beta-Si3N4 (P63/m), Al on Si's site next to interstitial O, charge +1, spin 1, about C1 symmetry, nucleus: N with 3 Si at 1.74 to 1.76 Å, 2.8 Å from the atom with the most spin
functional: r²SCAN on HSE06 geometries
remark: in a test radical the isotropic part was over 25% off the all-electron value
¹⁴N isotropic hyperfine coupling constant: 5.45 MHz
¹⁴N anisotropic hyperfine constant b (A∥ = a + 2b): 3.87 MHz